{"formula": "Ti4AuAg", "sg": "P4/mmm", "xc": "r2SCAN+SOC", "formation enthalpy [eV per atom]": -0.23}
{"formula": "LaCuTe2", "sg": "Pmma", "xc": "DFT-HSE06", "theoretical energy band gap [eV]": 0.42}
{"formula": "BeCu2BrCl3", "sg": "Cm", "case": "(010) biaxial strain, ε = -2.4%", "xc": "DFT-r2SCAN", "remark": "without LO-TO splitting", "highest Γ-point phonon frequency [cm⁻¹]": 546}
{"formula": "ordered Si0.75Ge0.25O2", "sg": "P1", "xc": "DFT-HSE06", "remark": "doubtful: it includes the strain energy of another functional's geometry", "mixing enthalpy with respect to C2 GeO2 and C2 SiO2 [meV/atom]": 5.724}
{"formula": "RbHS", "sg": "P2_1/m", "case": "constrained to the CsHS lattice", "xc": "DFT-HSE06", "theoretical lowest direct bandgap [eV]": 3.892}
{"formula": "Ba2AuSb", "sg": "P4/mmm", "xc": "DFT-r2SCAN", "phonon-limited in-plane resistivity ρab at room temperature [μΩ·cm]": 169.0, "phonon-limited resistivity along the c axis at room temperature [μΩ·cm]": 38.75, "dimensionless electron–phonon coupling λel-ph": 0.379, "conduction-electron mean free path at room temperature [nm]": 5.569}
{"formula": "Nb3Pd", "sg": "Pm-3n", "xc": "PBEsol+SOC", "DOS within ~0.2 eV of EF [states/eV per atom]": 1.204}
{"formula": "SrNi2F6", "sg": "P-31m", "xc": "r2SCAN+rVV10", "maximum local spin moment [μ_B]": 1.755}
{"formula": "CdAl4P4Se", "sg": "R3m", "xc": "r2SCAN+D3(BJ)-ATM", "mean atomic volume [Å³/atom]": 21.6}
{"formula": "ordered PbZr0.5Ti0.5O3", "sg": "Cm", "xc": "HISS", "bulk modulus K [GPa]": 123, "experiment": "PbZr0.5Ti0.5O3 (alloy): bulk modulus 76 GPa (ceramic, sample possibly porous)"}
{"formula": "LaSeO3H", "sg": "P2_1/m", "xc": "DFT-HSE06", "theoretical energy band gap [eV]": 4.21}
{"formula": "B2Al5As4Sb3", "sg": "R3m", "xc": "DFT-HSE06", "theoretical energy band gap [eV]": 0.00}
{"formula": "ordered In0.5Ga0.5S0.5Se0.5", "sg": "R3m", "case": "(0001) biaxial strain, ε = -3%", "xc": "HSE06+D3(BJ)", "theoretical energy band gap [eV]": 1.95}
{"formula": "NbAsP", "sg": "C2/m", "xc": "WC", "formation enthalpy [eV per atom]": -0.66}
{"formula": "SnTe3", "sg": "P4/mmm", "xc": "SCAN", "mean atomic volume [Å³/atom]": 31.6}
{"formula": "BaZrP2O8", "sg": "C2/m", "case": "on the lattice of BaGeP2O8", "xc": "DFT-HSE06", "theoretical lowest direct bandgap [eV]": 6.401}
{"formula": "WHf2S5Te", "sg": "P3m1", "xc": "r2SCAN+D3(BJ)+SOC", "DOS within ~0.2 eV of EF [states/eV per atom]": 0.397}
{"formula": "HfPbS3Te", "sg": "P3m1", "xc": "vdW-DF2", "mean atomic volume [Å³/atom]": 29.6}
{"formula": "Cs3SbTe3", "sg": "R3m", "xc": "DFT-r2SCAN", "lowest optical phonon frequency at Γ (imaginary shown as negative) [cm⁻¹]": 31.68}
{"formula": "MoTaSnSe6", "sg": "P3m1", "xc": "rVV10", "DOS within ~0.2 eV of EF [states/eV per atom]": 0.458, "Voigt–Reuss–Hill shear modulus [GPa]": 23.24, "E_Hill [GPa]": 58.59, "C11 [GPa]": 112.9, "C12 [GPa]": 28.65, "C13 [GPa]": 17.99}
{"formula": "Ga2S2Se", "sg": "Imm2", "xc": "DFT-r2SCAN", "bulk modulus K [GPa]": 37}
{"formula": "TaMo2Si6", "sg": "C222", "xc": "DFT-PBEsol", "mean atomic volume [Å³/atom]": 13.6}
{"formula": "GaAlNP", "sg": "P3m1", "case": "uniaxially strained by -2.25% along [11-20]", "xc": "DFT-r2SCAN", "unit-cell parameter a [Å]": 3.499, "c-axis lattice parameter [Å]": 11.50, "crystal density [g/cm^3]": 3.917, "average nearest-neighbour interatomic distance [Å]": 2.038, "distance from gallium to the closest atom in its first coordination shell [Å]": 2.070, "longest Ga–neighbour distance in the first coordination sphere [Å]": 2.352}
{"formula": "CoNiCu4", "sg": "P4/mmm", "xc": "BLYP", "DOS within ~0.2 eV of EF [states/eV per atom]": 0.699, "spin polarisation of the electronic states near the Fermi level [%]": -35.54, "maximum local spin moment [μ_B]": 1.596}